Calculated properties

According to r2SCAN, CsZnAs [Imma] (gap: HSE06, wavelength: 589, thickness: 500) has a calculated Kane energy parameter of the lowest vertical band-to-band transition of 1.44 eV.

According to r2SCAN, CsGaO2 [Cmc21] has a formation enthalpy of -1.98 eV per atom.

At the a calculation of effective masses (r2SCAN on HSE06's structure, without spin-orbit coupling) level, Zn6SiO8 [I-42m] shows a m_h* along the lightest direction of 2.32 m0, a maximum eigenvalue of the hole effective-mass tensor of 11.07 m0, a vertical energy spacing from the valence band edge to the next band below of 0.00 eV, a minimum interband spacing to the next-higher band over near-edge electron states of 2.75 eV and a smallest separation ΔE_min to the next band for near-edge hole states of 0.00 eV.

According to r2SCAN+rVV10, Li2VO2N [C2221] has a density of 2.90 g/cm^3 and a cohesive energy of 5.15 eV per atom.